Calculated properties

Task: estimate the r2SCAN result for ThHfSb (I4/mmm).
Answer: net magnetic moment μ 0.00 μ_B/atom

Experiment gives AuZn (Pm-3m) a band gap of 0 eV (CsCl type, a metal, no gap).
Task: estimate the r2SCAN result for B2 AuZn (Pm-3m).
Answer: computed energy band gap 0.00 eV

Q: What does r2SCAN give for an orthorhombic Ge2 Pd1 Y1(013) slab (Immm, #71)?
A: The E_vac − EF is 4.49 eV.

Task: estimate the r2SCAN result for tetragonal Ba2 F1 In1 O3 (P4/nmm, #129).
Answer: average volume per atom 17.4 Å^3/atom